Relaxed structures from a DFT study of H on As's site in Al8SbAs7 (F-43m)

They can include metastable forms and reference structures, such as a clean host or a free molecule. Learned potentials proposed many of the starting structures, and made any amorphous part.

A periodic cell (Al32As27HSb4, charge +2), relaxed in r2SCAN:
64
Lattice="0 11.485 0 -11.485 0 0 0 0 11.485" pbc="T T T"
As -8.609 2.892 0.02
As -8.602 8.608 0.004
Al -4.28 1.41 1.369
Al -1.385 4.295 1.385
Al -7.172 10.038 1.436
Al -9.983 1.485 1.49
Al -7.223 4.278 1.503
Al -10 7.177 1.467
Al -4.242 7.239 1.454
Al -1.469 9.981 1.47
As -2.828 0.034 2.828
As -5.755 2.823 2.839
As -2.824 5.763 2.825
As -11.451 2.893 2.863
As -11.458 8.613 2.86
As -5.685 8.631 2.86
As -8.603 11.474 2.864
As -8.489 5.776 2.981
Al -3.983 3.993 3.983
Al -1.454 7.24 4.242
Al -4.199 10.038 4.2
Al -7.215 1.437 4.264
Al -1.369 1.409 4.28
Al -9.969 4.279 4.25
Al -10.036 10.045 4.297
Al -7.052 7.315 4.409
As -8.642 2.818 5.722
Sb -11.479 5.739 5.736
H -5.729 6.758 5.733
As -2.86 8.63 5.686
Sb -5.736 11.438 5.736
As -11.48 11.451 5.739
As -2.839 2.823 5.755
As -8.604 8.632 5.778
Al -4.412 7.313 7.048
Al -10.109 1.404 7.194
Al -4.264 1.438 7.215
Al -1.503 4.278 7.223
Al -10.008 7.234 7.222
Al -1.437 10.038 7.172
Al -7.272 10.039 7.272
Al -7.5 3.967 7.5
As -2.981 5.777 8.489
As -8.643 0.032 8.643
As -5.723 2.818 8.642
As -0.02 2.892 8.609
As -8.638 5.754 8.638
As -5.777 8.632 8.604
As -0.005 8.607 8.602
As -2.864 11.474 8.603
Al -1.49 1.485 9.983
Al -4.25 4.279 9.968
Al -7.221 7.235 10.008
Al -1.468 7.177 9.999
Al -10.002 9.977 10.002
Al -4.296 10.045 10.036
Al -7.194 1.403 10.11
Al -10.087 4.294 10.087
Sb -11.478 0.004 11.478
As -2.863 2.893 11.451
Sb -5.736 5.739 11.479
As -11.476 5.772 11.476
As -2.86 8.613 11.458
As -5.739 11.451 11.48

A periodic cell (Al32As27HSb4), relaxed in r2SCAN with forces of up to 0.42 eV/Å left:
64
Lattice="0 11.485 0 -11.485 0 0 0 0 11.485" pbc="T T T"
As -8.618 2.864 0
Al -4.302 1.484 1.441
Al -1.416 4.319 1.417
Al -10.002 7.183 1.436
Al -4.21 7.272 1.424
Al -7.165 10.068 1.416
Al -9.989 1.495 1.503
Al -7.232 4.25 1.483
Al -1.469 10.015 1.461
As -2.84 0.049 2.839
As -2.821 5.807 2.812
As -11.434 8.645 2.838
As -5.676 8.662 2.811
As -8.581 0.017 2.87
As -11.468 2.902 2.871
As -5.723 2.97 2.928
As -8.521 5.758 2.922
Al -1.441 7.271 4.209
Al -4.213 10.042 4.211
Al -7.217 1.529 4.263
Al -1.447 1.491 4.3
Al -9.956 4.265 4.265
Al -4.358 4.619 4.331
Al -6.885 7.132 4.315
Al -9.994 10.04 4.299
As -11.48 0.005 5.72
Sb -5.734 0.003 5.73
As -2.948 2.975 5.714
Sb -11.481 5.75 5.729
As -8.511 8.537 5.712
As -2.838 8.645 5.683
As -8.625 2.858 5.77
H -6.298 5.176 6.544
Al -4.37 7.105 6.885
Al -10.063 1.418 7.175
Al -4.266 1.522 7.217
Al -1.496 4.252 7.219
Al -9.961 7.216 7.217
Al -7.229 9.985 7.218
Al -1.42 10.062 7.155
Al -7.258 4.224 7.323
As -2.945 5.748 8.51
As -5.732 8.535 8.507
As -2.87 0.009 8.574
As -0.008 2.868 8.605
As -11.473 8.612 8.574
As -8.613 11.472 8.604
As -5.76 2.81 8.67
As -8.672 5.722 8.67
Al -1.503 1.492 9.981
Al -4.264 4.251 9.966
Al -7.23 7.219 9.964
Al -1.448 7.177 9.984
Al -9.991 9.979 9.98
Al -4.306 10.034 9.983
Al -7.187 1.394 10.077
Al -10.088 4.295 10.078
As -2.839 8.643 11.419
Sb -11.464 0.019 11.461
As -2.863 2.895 11.473
Sb -5.736 5.748 11.475
As -0.005 5.76 11.48
As -8.586 8.62 11.47
As -5.723 11.478 11.48

A periodic cell (Al32As27HSb4, charge -2), relaxed in r2SCAN with forces of up to 0.26 eV/Å left:
64
Lattice="0 11.485 0 -11.485 0 0 0 0 11.485" pbc="T T T"
Sb -5.74 5.729 0.011
As -8.602 8.598 0.033
Al -4.314 1.407 1.39
Al -1.427 4.308 1.38
Al -9.983 1.455 1.48
Al -7.274 4.193 1.462
Al -9.965 7.108 1.505
Al -4.245 7.257 1.51
Al -7.108 9.952 1.515
Al -1.464 9.971 1.504
As -5.757 2.803 2.799
As -0.035 2.841 2.824
As -2.822 5.737 2.806
As -2.882 11.468 2.85
As -11.436 8.588 2.878
As -8.608 11.428 2.861
As -8.501 5.675 2.964
As -5.771 8.424 3.022
Al -4.593 4.567 4.137
Al -7.247 1.463 4.229
Al -10.001 4.2 4.201
Al -1.472 7.208 4.235
Al -4.278 9.949 4.216
Al -1.501 1.467 4.295
Al -9.963 9.959 4.361
Al -6.568 6.256 4.806
As -3.008 3.004 5.634
As 0 0.007 5.703
As -8.663 2.814 5.711
Sb -11.454 5.735 5.733
As -8.463 8.453 5.725
As -2.796 8.671 5.721
Sb -5.74 11.472 5.74
H -5.38 6.854 6.142
Al -7.258 4.559 6.873
Al -10.081 1.427 7.15
Al -4.287 1.577 7.184
Al -1.556 4.276 7.161
Al -9.969 7.273 7.236
Al -4.289 7.392 7.194
Al -7.264 9.964 7.218
Al -1.411 10.106 7.164
As -5.827 2.994 8.473
As -8.631 0.004 8.592
As -2.9 0.047 8.575
As -0.04 2.897 8.562
As -8.645 5.75 8.626
As -2.916 5.792 8.561
As -0.014 8.639 8.609
As -5.749 8.679 8.687
Al -4.303 4.263 9.924
Al -7.165 1.469 9.975
Al -1.5 1.506 9.96
Al -10.075 4.321 10.018
Al -7.243 7.215 10.006
Al -1.435 7.185 10.045
Al -9.976 9.984 10.005
Al -4.307 10.107 10.073
As -8.647 2.845 11.423
As -2.897 2.881 11.432
As -11.463 5.751 11.482
As -2.868 8.632 11.471
As -5.775 11.483 11.484
Sb -0.014 11.481 11.467

A periodic cell (Al32As27HSb4, charge -1, atomic moments summing to 0.4 μB), relaxed in r2SCAN with forces of up to 0.22 eV/Å left:
64
Lattice="0 11.485 0 -11.485 0 0 0 0 11.485" pbc="T T T"
As -2.863 2.881 0.012
Sb -5.739 5.748 0.002
As -0.015 5.745 0.001
Al -10.032 7.179 1.409
Al -4.201 7.288 1.429
Al -7.158 10.064 1.419
Al -10 1.491 1.506
Al -4.328 1.488 1.466
Al -7.254 4.217 1.464
Al -1.454 4.338 1.454
Al -1.477 10.024 1.484
As -8.605 5.73 2.835
As -11.437 8.643 2.842
As -5.696 8.646 2.817
As -8.582 0.016 2.87
As -2.863 0.041 2.863
As -0.009 2.892 2.874
As -5.721 2.996 2.931
As -2.87 5.815 2.857
Al -7.203 1.541 4.241
Al -9.978 4.265 4.249
Al -6.805 6.875 4.187
Al -1.458 7.277 4.218
Al -4.228 10.011 4.233
Al -1.502 1.526 4.326
Al -9.964 10.007 4.307
Al -4.652 4.949 4.422
As -11.467 0.019 5.706
Sb -5.737 0.009 5.734
As -3.031 3.068 5.686
Sb -0.002 5.748 5.735
As -8.442 8.451 5.652
As -2.828 8.648 5.72
As -8.603 2.886 5.757
H -6.199 5.237 6.582
Al -4.27 6.994 6.944
Al -10.038 1.422 7.158
Al -4.251 1.554 7.199
Al -1.516 4.241 7.217
Al -9.937 7.225 7.191
Al -7.204 9.92 7.185
Al -1.403 10.081 7.152
Al -7.224 4.261 7.309
As -5.69 8.512 8.507
As -2.866 0.027 8.569
As 0 2.859 8.59
As -2.867 5.733 8.608
As -11.454 8.616 8.568
As -8.589 11.444 8.568
As -5.752 2.825 8.672
As -8.662 5.731 8.667
Al -1.499 1.499 9.985
Al -4.252 4.249 9.998
Al -7.213 7.229 9.965
Al -1.413 7.184 10.011
Al -9.98 9.988 9.97
Al -4.303 10.036 9.973
Al -7.182 1.379 10.052
Al -10.09 4.294 10.065
As -2.829 8.657 11.419
Sb -11.469 0.009 11.464
As -8.63 2.837 11.455
As -8.59 8.623 11.466
As -5.72 11.477 11.473

A periodic cell (Al32As27HSb4, charge +1, atomic moments summing to 0.2 μB), relaxed in r2SCAN:
64
Lattice="0 11.485 0 -11.485 0 0 0 0 11.485" pbc="T T T"
As -8.6 2.901 0.022
As -8.601 8.613 0.01
Al -4.284 1.405 1.363
Al -1.396 4.301 1.396
Al -7.168 10.038 1.434
Al -9.973 1.495 1.491
Al -7.222 4.282 1.51
Al -10.005 7.174 1.462
Al -4.245 7.239 1.455
Al -1.467 9.984 1.468
As -2.827 0.032 2.827
As -5.751 2.816 2.828
As -2.83 5.768 2.83
As -11.454 2.896 2.861
As -11.46 8.611 2.86
As -5.688 8.631 2.86
As -8.603 11.464 2.858
As -8.486 5.792 2.981
Al -3.962 3.96 3.962
Al -7.227 1.445 4.249
Al -9.957 4.272 4.239
Al -1.455 7.239 4.245
Al -4.202 10.038 4.201
Al -1.363 1.405 4.284
Al -10.041 10.046 4.298
Al -7.042 7.312 4.422
As -8.646 2.812 5.692
Sb -11.471 5.741 5.734
H -5.722 6.802 5.72
As -2.862 8.63 5.688
As -11.471 11.455 5.75
Sb -5.733 11.455 5.733
As -2.828 2.817 5.751
As -8.603 8.634 5.771
Al -4.422 7.312 7.043
Al -10.076 1.436 7.189
Al -4.249 1.445 7.227
Al -1.51 4.282 7.223
Al -10.002 7.244 7.232
Al -1.435 10.037 7.168
Al -7.269 10.037 7.268
Al -7.691 3.775 7.691
As -2.981 5.793 8.487
As -8.635 0.031 8.635
As -5.692 2.813 8.646
As -0.022 2.901 8.6
As -8.647 5.785 8.646
As -5.771 8.634 8.603
As -0.01 8.613 8.601
As -2.858 11.464 8.602
Al -1.492 1.495 9.973
Al -4.239 4.271 9.957
Al -7.232 7.244 10.002
Al -1.461 7.174 10.005
Al -9.993 9.978 9.993
Al -4.298 10.046 10.04
Al -7.189 1.437 10.075
Al -10.055 4.298 10.055
Sb -11.473 0.01 11.473
As -2.86 2.896 11.455
Sb -5.734 5.741 11.471
As -11.472 5.754 11.473
As -2.859 8.612 11.459
As -5.75 11.456 11.47

A periodic cell (Al32As27HSb4, charge +2), relaxed in r2SCAN:
64
Lattice="0 11.485 0 -11.485 0 0 0 0 11.485" pbc="T T T"
As -8.582 8.606 0.004
Sb -5.776 5.581 0.156
Al -3.914 1.091 1.076
Al -1.354 4.305 1.433
Al -10.026 7.171 1.423
Al -7.163 10.033 1.442
Al -10.044 1.446 1.454
Al -4.272 7.218 1.49
Al -1.46 9.928 1.468
Al -7.394 4.111 1.628
As -2.793 5.782 2.834
As -8.63 11.48 2.82
As -11.457 2.871 2.867
H -6.848 2.871 2.874
As -8.637 5.745 2.926
As -11.428 8.62 2.869
As -5.736 8.61 2.868
As -2.808 11.454 2.894
Al -7.38 1.623 4.117
Al -4.276 10.003 4.241
Al -1.365 1.44 4.297
Al -10.047 4.285 4.292
Al -7.165 7.193 4.302
Al -1.457 7.304 4.263
Al -10.025 10.061 4.318
Al -3.912 4.664 4.651
Sb -5.767 0.148 5.592
As -11.461 0.001 5.739
As -8.631 2.92 5.743
As -8.586 8.623 5.733
As -2.887 8.649 5.743
As -2.808 2.843 5.769
As -5.746 5.762 5.763
Sb -0.023 5.789 5.783
Al -10.025 1.422 7.164
Al -4.275 1.496 7.223
Al -7.164 4.296 7.193
Al -4.29 7.208 7.207
Al -7.205 10.048 7.177
Al -1.414 10.057 7.166
Al -1.462 4.27 7.295
Al -9.956 7.253 7.251
As -8.587 0.006 8.601
As -11.429 2.87 8.604
As -5.737 2.87 8.614
As -8.581 5.736 8.62
As -2.884 5.751 8.646
As -11.476 8.616 8.607
As -5.757 8.609 8.612
As -2.885 11.479 8.575
Al -1.455 1.476 9.919
Al -7.164 1.435 10.031
Al -4.271 4.247 10.004
Al -9.958 9.973 9.971
Al -4.292 10.014 10.013
Al -10.025 4.316 10.053
Al -7.203 7.17 10.055
Al -1.409 7.174 10.05
As -2.791 2.905 11.441
Sb -0.021 11.442 11.437
As -8.636 2.812 11.479
As -11.452 5.748 11.476
As -2.884 8.578 11.473
As -5.743 11.459 11.461

A periodic cell (Al32As27HSb4), relaxed in r2SCAN:
64
Lattice="0 11.485 0 -11.485 0 0 0 0 11.485" pbc="T T T"
As -8.531 8.621 0
Sb -5.775 5.585 0.14
As -5.634 0.168 0.156
Al -1.332 4.345 1.38
Al -9.998 7.189 1.412
Al -7.102 10.091 1.424
Al -10.039 1.445 1.459
Al -4.227 7.195 1.484
Al -1.481 9.972 1.473
Al -7.375 4.087 1.641
Al -4.161 1.784 1.728
As -2.778 5.739 2.818
As -8.67 11.423 2.826
As -2.789 0.018 2.882
H -7.141 2.801 2.922
As -11.459 2.864 2.862
As -8.627 5.743 2.918
As -11.458 8.599 2.862
As -5.707 8.609 2.856
Al -4.164 4.007 3.948
Al -7.477 1.579 4.147
Al -1.488 7.249 4.244
Al -4.232 10.033 4.212
Al -1.343 1.386 4.34
Al -10.038 4.267 4.28
Al -7.098 7.128 4.302
Al -10.029 9.995 4.322
Sb -5.768 0.153 5.574
As -5.632 5.572 5.562
As -2.792 2.846 5.705
As -8.535 8.589 5.726
As -2.88 8.637 5.726
As -8.669 2.9 5.788
Sb -0.007 5.784 5.77
As -11.418 11.439 5.772
Al -7.101 4.301 7.12
Al -4.288 7.112 7.1
Al -10.03 1.406 7.215
Al -4.231 1.513 7.179
Al -1.481 4.254 7.237
Al -9.926 7.233 7.236
Al -7.169 10.036 7.175
Al -1.416 10.034 7.176
As -2.879 -0.001 8.575
As -11.46 2.866 8.613
As -5.706 2.869 8.603
As -8.532 5.724 8.589
As -2.866 5.75 8.618
As -11.441 8.609 8.6
As -5.698 8.611 8.6
As -8.538 11.483 8.619
Al -1.488 1.482 9.964
Al -4.225 4.245 10.012
Al -9.997 4.312 10.024
Al -7.17 7.184 10.025
Al -1.402 7.184 10.032
Al -9.926 9.973 9.976
Al -7.1 1.42 10.081
Al -4.291 10.114 10.101
As -11.4 5.774 11.437
Sb -0.005 11.438 11.427
As -8.624 2.807 11.47
As -2.78 2.91 11.471
As -2.872 8.595 11.465

A periodic cell (Al32As27HSb4, charge -2), relaxed in r2SCAN with forces of up to 0.25 eV/Å left:
64
Lattice="0 11.485 0 -11.485 0 0 0 0 11.485" pbc="T T T"
As -11.437 5.71 0.003
As -8.474 2.799 0.067
Sb -5.85 5.476 0.228
Al -4.569 1.638 1.291
Al -9.984 1.444 1.433
Al -1.41 4.272 1.403
Al -4.292 7.167 1.447
Al -7.182 10.019 1.403
Al -9.977 7.088 1.488
Al -1.557 10.014 1.471
Al -6.586 3.295 1.94
As -2.977 0.11 2.77
As -11.455 2.859 2.848
As -8.457 5.613 2.823
As -2.81 5.769 2.841
As -0.012 8.616 2.836
As -8.662 11.411 2.835
As -5.74 8.597 2.855
H -5.346 3.815 3.362
Al -7.355 1.739 3.946
Al -1.469 1.442 4.241
Al -9.958 4.295 4.225
Al -1.491 7.275 4.239
Al -4.285 10.066 4.194
Al -4.266 4.478 4.346
Al -7.209 7.143 4.282
Al -10.077 10.031 4.284
Sb -5.844 0.155 5.557
As -0.03 0.007 5.696
As -2.877 2.9 5.706
Sb -0.007 5.758 5.733
As -8.623 8.608 5.72
As -2.911 8.657 5.71
As -8.654 2.876 5.756
As -5.75 5.792 5.794
Al -10.071 1.432 7.145
Al -1.443 10.056 7.138
Al -4.297 1.496 7.161
Al -7.175 4.277 7.172
Al -1.482 4.253 7.241
Al -9.969 7.217 7.242
Al -4.313 7.206 7.186
Al -7.21 10.026 7.15
As -2.906 11.473 8.55
As -11.453 2.867 8.618
As -5.738 2.852 8.613
As -8.596 5.706 8.631
As -2.873 5.758 8.611
As -5.773 8.579 8.616
As -0.013 8.597 8.588
As -8.637 11.451 8.553
Al -1.5 1.479 9.933
Al -7.2 1.362 10.019
Al -4.265 4.28 10.021
Al -9.979 9.946 9.97
Al -4.314 10.003 10.005
Al -9.956 4.236 10.125
Al -7.184 7.105 10.091
Al -1.402 7.145 10.06
As -2.835 2.858 11.423
As -5.747 11.398 11.404
Sb -0.026 11.448 11.429
As -8.611 8.557 11.478
As -2.887 8.571 11.456

A periodic cell (Al32As27HSb4, charge -1, atomic moments summing to 0.3 μB), relaxed in r2SCAN with forces of up to 0.21 eV/Å left:
64
Lattice="0 11.485 0 -11.485 0 0 0 0 11.485" pbc="T T T"
As -8.52 2.82 0.06
Sb -5.808 5.494 0.2
Al -4.501 1.513 1.35
Al -10.007 1.442 1.429
Al -1.411 4.283 1.425
Al -7.193 10.001 1.414
Al -9.973 7.067 1.454
Al -4.272 7.179 1.46
Al -1.53 9.985 1.465
Al -6.852 3.593 1.967
As -2.944 0.055 2.811
As -2.773 5.81 2.845
As -11.452 8.604 2.836
As -8.66 11.418 2.818
As -11.464 2.849 2.853
As -8.473 5.586 2.86
As -5.742 8.585 2.86
H -5.286 3.946 3.202
Al -7.306 1.697 3.901
Al -4.278 10.024 4.221
Al -1.463 1.438 4.259
Al -9.979 4.254 4.252
Al -4.251 4.513 4.308
Al -7.183 7.133 4.298
Al -1.453 7.288 4.254
Al -10.061 10.037 4.292
Sb -5.824 0.141 5.556
As -0.026 -0.001 5.701
As -8.616 2.85 5.722
As -2.898 2.906 5.679
Sb -0.002 5.75 5.745
As -8.615 8.597 5.715
As -2.891 8.641 5.732
As -5.739 5.779 5.793
Al -10.062 1.42 7.137
Al -4.295 1.503 7.157
Al -1.496 4.245 7.229
Al -7.172 4.271 7.161
Al -9.965 7.214 7.242
Al -4.302 7.195 7.2
Al -7.214 10.022 7.152
Al -1.438 10.058 7.154
As -5.748 2.845 8.608
As -11.472 2.854 8.608
As -8.596 5.695 8.62
As -2.871 5.742 8.622
As -5.768 8.587 8.623
As -0.011 8.591 8.59
As -8.634 11.45 8.563
As -2.915 11.482 8.553
Al -7.217 1.385 10.024
Al -1.523 1.477 9.953
Al -4.264 4.251 10.009
Al -9.982 9.943 9.969
Al -4.314 10.026 10.019
Al -9.988 4.243 10.095
Al -7.194 7.101 10.074
Al -1.406 7.144 10.057
As -5.784 11.416 11.426
Sb -0.032 11.443 11.424
As -2.869 2.859 11.475
As -11.449 5.7 11.481
As -8.608 8.546 11.474
As -2.889 8.576 11.451

A periodic cell (Al32As27HSb4, charge +1, atomic moments summing to 0.3 μB), relaxed in r2SCAN:
64
Lattice="0 11.485 0 -11.485 0 0 0 0 11.485" pbc="T T T"
As -5.714 0.022 0.023
As -8.618 2.812 0.003
As -8.575 8.608 0.002
Sb -5.772 5.598 0.143
Al -4.092 1.357 1.316
Al -1.371 4.319 1.418
Al -10.012 7.164 1.423
Al -7.154 10.049 1.435
Al -10.043 1.453 1.461
Al -4.253 7.22 1.484
Al -1.465 9.947 1.467
Al -7.344 4.088 1.647
As -2.793 5.78 2.834
As -8.654 11.455 2.826
H -6.972 2.824 2.915
As -11.472 2.871 2.866
As -8.617 5.733 2.924
As -11.438 8.608 2.865
As -5.732 8.61 2.864
As -2.806 11.467 2.877
Al -7.426 1.604 4.133
Al -4.263 10.018 4.227
Al -1.383 1.427 4.31
Al -10.042 4.275 4.284
Al -7.149 7.175 4.311
Al -1.472 7.287 4.256
Al -10.04 10.039 4.321
Al -4.091 4.421 4.381
Sb -5.773 0.151 5.585
As -5.714 5.714 5.715
As -8.578 8.617 5.733
As -2.889 8.648 5.735
As -11.463 11.476 5.746
As -8.654 2.911 5.767
As -2.806 2.859 5.755
Sb -0.015 5.787 5.77
Al -10.04 1.417 7.183
Al -4.263 1.508 7.203
Al -7.154 4.302 7.174
Al -9.956 7.247 7.245
Al -4.291 7.182 7.172
Al -7.195 10.047 7.175
Al -1.424 10.053 7.168
Al -1.464 4.27 7.275
As -8.578 0.004 8.605
As -2.888 0.002 8.574
As -11.438 2.872 8.614
As -5.732 2.872 8.611
As -8.576 5.735 8.613
As -2.877 5.755 8.631
As -11.473 8.616 8.606
As -5.737 8.615 8.608
Al -1.472 1.481 9.935
Al -7.149 1.426 10.047
Al -4.255 4.254 10.004
Al -7.197 7.181 10.04
Al -1.41 7.174 10.047
Al -9.955 9.976 9.974
Al -4.29 10.051 10.04
Al -10.013 4.315 10.058
As -2.793 2.904 11.441
Sb -0.015 11.45 11.434
As -11.442 5.751 11.472
As -2.877 8.591 11.466

A periodic cell (Al32As27HSb4), relaxed in r2SCAN with forces of up to 0.11 eV/Å left:
64
Lattice="0 11.485 0 -11.485 0 0 0 0 11.485" pbc="T T T"
As -5.682 0.128 0.102
Sb -5.868 5.497 0.214
Al -10.059 1.43 1.423
Al -1.344 4.337 1.377
Al -10.019 7.179 1.401
Al -4.298 7.174 1.449
Al -1.504 9.944 1.449
Al -7.155 10.084 1.427
Al -4.082 1.558 1.504
Al -7.38 3.85 1.857
As -11.473 2.867 2.844
H -4.39 2.917 2.799
As -2.787 5.771 2.791
As -11.462 8.615 2.844
As -5.738 8.607 2.844
As -8.655 11.477 2.813
As -8.655 5.73 2.883
As -2.807 11.47 2.883
Al -7.366 1.851 3.859
Al -4.08 4.202 4.15
Al -1.497 7.283 4.234
Al -4.295 10.039 4.226
Al -1.355 1.403 4.309
Al -10.056 4.287 4.279
Al -7.156 7.131 4.267
Al -10.022 10.04 4.287
Sb -5.846 0.217 5.49
As -5.678 5.611 5.583
As -2.807 2.827 5.727
As -8.655 2.896 5.72
As -8.567 8.601 5.704
As -2.913 8.646 5.718
As -11.443 11.451 5.743
Sb -0.046 5.791 5.765
Al -7.155 4.287 7.106
Al -4.315 7.137 7.113
Al -7.193 10.066 7.13
Al -10.024 1.422 7.156
Al -4.296 1.483 7.156
Al -1.502 4.262 7.25
Al -9.953 7.243 7.218
Al -1.435 10.044 7.151
As -2.912 11.478 8.549
As -8.568 0.006 8.595
As -11.462 2.868 8.581
As -5.738 2.871 8.584
As -8.566 5.727 8.574
As -2.913 5.744 8.618
As -11.476 8.609 8.584
As -5.747 8.606 8.59
Al -1.497 1.479 9.912
Al -10.019 4.308 10.017
Al -4.298 4.261 10.021
Al -1.436 7.178 10.016
Al -9.955 9.976 9.95
Al -7.155 1.446 10.06
Al -7.196 7.143 10.052
Al -4.315 10.085 10.059
As -2.785 2.922 11.426
As -11.434 5.774 11.421
As -2.914 8.578 11.45
Sb -0.049 11.429 11.403
As -8.655 2.823 11.463
As -8.565 8.622 11.467

A periodic cell (Al32As27HSb4), relaxed in r2SCAN with forces of up to 0.30 eV/Å left:
64
Lattice="0 11.485 0 -11.485 0 0 0 0 11.485" pbc="T T T"
As -8.599 8.581 0
As -5.765 11.465 0.002
Sb -5.869 5.477 0.253
Al -4.017 1.191 1.196
Al -10.056 1.414 1.442
Al -10.027 7.136 1.439
Al -1.373 4.324 1.453
Al -4.288 7.148 1.488
Al -1.501 9.915 1.477
Al -7.197 10.015 1.46
Al -7.35 3.79 1.894
As -8.665 11.446 2.834
As -11.468 2.853 2.87
As -8.634 5.697 2.911
As -2.769 5.8 2.86
As -11.451 8.603 2.875
As -5.749 8.579 2.87
As -2.832 11.448 2.912
H -4.783 3.368 3.163
Al -7.368 1.824 3.852
Al -1.388 1.437 4.333
Al -10.049 4.274 4.31
Al -4.141 4.323 4.263
Al -7.176 7.128 4.309
Al -1.479 7.293 4.274
Al -10.037 10.038 4.314
Al -4.321 10.008 4.262
Sb -5.852 0.213 5.507
As -8.642 2.877 5.734
As -5.708 5.676 5.688
As -8.59 8.598 5.732
As -11.473 11.459 5.75
As -2.817 2.866 5.758
Sb -0.041 5.778 5.797
As -2.913 8.642 5.755
Al -7.17 4.281 7.144
Al -7.202 10.057 7.145
Al -10.04 1.419 7.163
Al -4.291 1.487 7.16
Al -4.32 7.141 7.163
Al -1.442 10.047 7.177
Al -1.501 4.253 7.285
Al -9.96 7.232 7.256
As -11.463 2.861 8.61
As -5.745 2.852 8.601
As -8.581 5.709 8.615
As -5.771 8.576 8.604
As -0.01 8.597 8.61
As -8.603 11.467 8.598
As -2.923 11.476 8.571
As -2.913 5.732 8.657
Al -1.499 1.471 9.933
Al -7.195 1.432 10.035
Al -4.323 4.252 10.04
Al -9.977 9.957 9.976
Al -4.314 10.008 10.021
Al -10.028 4.287 10.057
Al -7.201 7.114 10.088
Al -1.437 7.157 10.055
Sb -0.063 11.419 11.433
As -8.648 2.804 11.483
As -2.817 2.905 11.464
As -11.458 5.735 11.467
As -2.92 8.557 11.477

A periodic cell (Al32As27HSb4, charge -1, atomic moments summing to 0.3 μB), relaxed in r2SCAN with forces of up to 0.24 eV/Å left:
64
Lattice="0 11.485 0 -11.485 0 0 0 0 11.485" pbc="T T T"
As -8.607 2.829 0.045
As -2.903 2.901 0.015
As -0.009 5.747 0.014
As -8.647 8.589 0.014
As -2.94 8.604 0.003
Sb -5.861 5.523 0.238
Al -4.524 1.556 1.378
Al -1.448 4.327 1.45
Al -7.231 10.043 1.436
Al -10.068 1.465 1.462
Al -10.032 7.123 1.475
Al -4.313 7.2 1.503
Al -1.581 10.022 1.497
Al -7.058 3.632 1.913
As -2.982 0.099 2.845
As -8.697 11.46 2.843
As -0.024 2.887 2.882
As -8.549 5.644 2.882
As -2.804 5.841 2.883
As -5.78 8.626 2.883
As -0.014 8.649 2.865
H -5.082 3.677 3.273
Al -7.361 1.781 3.9
Al -1.486 1.466 4.301
Al -10.029 4.293 4.284
Al -4.221 4.468 4.35
Al -7.212 7.16 4.312
Al -1.495 7.329 4.285
Al -10.091 10.071 4.317
Al -4.324 10.072 4.251
Sb -5.869 0.215 5.563
As -0.052 0.024 5.735
As -8.639 8.629 5.734
As -8.663 2.892 5.752
As -2.876 2.924 5.761
As -5.762 5.777 5.777
Sb -0.037 5.795 5.777
As -2.937 8.684 5.757
Al -10.098 1.457 7.167
Al -4.324 1.535 7.189
Al -7.206 4.308 7.176
Al -4.346 7.213 7.201
Al -7.242 10.067 7.162
Al -1.476 10.091 7.183
Al -1.513 4.29 7.284
Al -9.994 7.258 7.267
As -2.953 0.026 8.587
As -5.784 2.885 8.632
As -0.019 2.888 8.644
As -8.629 5.733 8.641
As -5.803 8.613 8.632
As -0.047 8.627 8.617
As -8.666 11.484 8.582
As -2.919 5.781 8.652
Al -7.244 1.414 10.038
Al -1.562 1.512 9.984
Al -4.308 4.288 10.043
Al -10.017 9.981 9.99
Al -4.354 10.049 10.041
Al -10.04 4.294 10.107
Al -7.235 7.141 10.1
Al -1.456 7.189 10.082
As -5.816 11.453 11.448
Sb -0.078 11.466 11.45

A periodic cell (Al32As27HSb4, charge -1, atomic moments summing to 0.3 μB), relaxed in r2SCAN with forces of up to 0.11 eV/Å left:
64
Lattice="0 11.485 0 -11.485 0 0 0 0 11.485" pbc="T T T"
Sb -5.857 5.468 0.19
Al -10.008 1.403 1.435
Al -4.325 1.427 1.358
Al -1.426 4.264 1.42
Al -10.018 7.12 1.424
Al -7.192 10.028 1.407
Al -4.298 7.12 1.479
Al -1.511 9.926 1.464
Al -7.299 3.768 1.8
As -2.857 0 2.812
As -11.451 2.842 2.838
As -8.575 5.684 2.85
As -11.469 8.57 2.842
As -5.739 8.588 2.834
As -8.596 11.467 2.833
As -2.874 5.678 2.878
Al -7.191 1.904 3.768
H -5.306 3.291 3.785
Al -1.512 7.224 4.222
Al -4.274 10.029 4.2
Al -1.409 1.413 4.27
Al -9.991 4.259 4.25
Al -7.167 7.145 4.276
Al -10.026 10.036 4.251
Al -4.252 4.307 4.455
Sb -5.822 0.214 5.461
As -8.562 2.871 5.669
Sb -0.014 5.752 5.746
As -8.591 8.605 5.697
As -2.897 8.631 5.706
As -11.455 11.465 5.695
As -2.776 2.847 5.779
As -5.729 5.779 5.774
Al -9.996 1.431 7.094
Al -7.174 4.291 7.145
Al -1.421 10.04 7.127
Al -7.177 10.062 7.09
Al -4.271 1.46 7.155
Al -9.954 7.227 7.223
Al -4.307 7.197 7.184
Al -1.454 4.232 7.28
As -8.59 11.457 8.539
As -11.426 2.825 8.587
As -5.737 2.845 8.579
As -8.596 5.707 8.613
As -2.89 5.729 8.622
As -5.769 8.603 8.59
As -0.006 8.585 8.582
As -2.902 11.438 8.555
Al -1.489 1.452 9.916
Al -9.957 9.946 9.936
Al -7.177 1.39 10.003
Al -4.273 4.221 10.013
Al -10.034 4.263 10.046
Al -1.427 7.139 10.048
Al -4.32 10.002 10.023
Al -7.188 7.116 10.053
As -8.629 2.788 11.435
As -2.83 2.829 11.43
As -5.749 11.437 11.434
Sb -0.031 11.406 11.417
As -11.47 5.705 11.475
As -2.913 8.536 11.472
As -8.594 8.561 11.458
